Calculated properties

## MgAgPdAl2 [P-1]
MACE-MPA-0 (machine-learned potential) results
θD from elastic constants: 269.4 K